PET-OMat-S (machine-learned potential) gives Ba3Sr3Sn2S2 (P-4m2) a volume of 40.3 Å³/atom. PBE+U gives Fe2Li3O8Si2 (Pc) a unit-cell edge length a of 6.527 Å, a unit cell dimension b of 5.135 Å, a c-axis lattice parameter of 10.63 Å and a conventional unit cell angle β of 91.10 deg. PBE predicts that Ruddlesden-Popper Ba2ZrO4 (I4/mmm) has a ΔE_f of -3.09 eV atom⁻¹. PBE predicts that GeSb3ScSnTe8 (Pm) has a ΔE_f of -0.16 eV atom⁻¹. r2SCAN+rVV10 predicts that a two-dimensional (2D) nanosheet of GeSe (+1.5% biaxial strain in its plane) has a calculated minimum direct band gap of 1.379 eV. SevenNet-0+D3(BJ) (machine-learned potential) predicts that HfSn3O8 (C222) (-1.5% biaxial strain in the (001) plane) has an elastic strain energy of 3.022 meV atom⁻¹ and a half-trace of the in-plane stress tensor (compression negative) of -2.314 GPa. HSE06@PBE predicts that GeN2OSi (Cm) (+2.4% uniaxial strain along [001], other dimensions held) has a calculated minimum direct band gap of 4.943 eV. PBE predicts that IrMoO4 (Cmmm) (at 20 GPa) (remark: not the ground state) has a volume of 10.4 Å³/atom. r2SCAN predicts that chalcopyrite As2CdGe (+0.75% biaxial strain in the (001) plane) has a frequency of the lowest Γ-point optical mode (negative values denote imaginary frequencies) of 46.99 cm-1. PBE+D3(BJ) predicts that Ga8S2Se3Te3 (Cm) (+3% uniaxial strain along [010]) has a unit-cell edge length a of 32.82 Å, a unit cell dimension b of 3.973 Å, a c-axis lattice parameter of 6.593 Å, a volumetric mass density of 4.865 g/cm^3, a ⟨d_NN⟩ of 2.476 Å and a minimum first-shell coordination distance d_min of Te of 2.645 Å. PET-MAD-S 1.6 (machine-learned potential) gives AlIn3P3Sb (Amm2) a polycrystalline shear modulus in the Voigt-Reuss-Hill approximation of 28.56 GPa, a Young's modulus (Voigt–Reuss–Hill average) of 74.05 GPa, an isotropic Poisson ratio (VRH) of 0.296, an empirically predicted hardness H_V of 4.313 GPa, a longitudinal sound velocity v_l (polycrystalline) of 4.636 km/s and a polycrystalline shear wave velocity of 2.494 km/s. SevenNet-l3i5 (machine-learned potential) predicts that HgPb6Se8Zn (P2/m) has a ΔE_f of -0.48 eV atom⁻¹. PBEsol predicts that Hf2Zr2CN2 (R3m) (+0.75% biaxial strain in the (0001) plane) has a volume of 13.7 Å³/atom. PBE gives ordered Pt2Ge0.5Si0.5 (P-6m2) a volumetric mass density of 15.65 g/cm^3, a ⟨d_NN⟩ of 2.549 Å, a unit-cell edge length a of 4.161 Å, a c-axis lattice parameter of 6.236 Å and a mean first-shell distance at the Pt site of 2.849 Å. GFN1-xTB (tight binding) gives PtSe (P63/mmc) a density of states within about 0.2 eV of the Fermi energy of 0.795 states/eV per atom, an average band velocity magnitude at E_F of 4.670 10⁵ m/s and a total energy with respect to the P42/m structure of 49.53 meV atom⁻¹. r2SCAN predicts that FeMnSi (P63/mmc) has a magnetic moment per atom of 1.40 Bohr magnetons per atom.